First-principles data

Sc3Pt2Au [P4/mmm] by PET-OMat-S (machine-learned potential) → lowest zone-center optical phonon frequency (negative if imaginary) 49.26 cm^-1
BiCu4In4Sb3 [P-43m] by HSE → lowest zone-center optical phonon frequency (negative if imaginary) 51.50 cm^-1
D022 Ni3V, -0.75% biaxial strain in the (001) plane by GGA-PBEsol → lowest zone-center optical phonon frequency (negative if imaginary) 216.1 cm^-1
Cu4CdSrO6 [Pmm2], +3.6% biaxial strain in the (001) plane by GGA-PBEsol → lowest zone-center optical phonon frequency (negative if imaginary) 52.27 cm^-1
ZnBaS2 [R-3m] by PET-OMat-S (machine-learned potential) → lowest zone-center optical phonon frequency (negative if imaginary) 75.94 cm^-1
AlNb8 [Fmmm] by GGA-PBEsol → lowest zone-center optical phonon frequency (negative if imaginary) 99.51 cm^-1
Hg2SiGeP4 [I-4] by GGA-PBEsol → lowest zone-center optical phonon frequency (negative if imaginary) 41.23 cm^-1
Mg3Zn4O7 [R3m], +3% biaxial strain in the (0001) plane, other dimensions held by r²SCAN → lowest zone-center optical phonon frequency (negative if imaginary) 50.92 cm^-1, mean high-frequency relative permittivity 3.698, polarization-averaged long-wavelength refractive index 1.923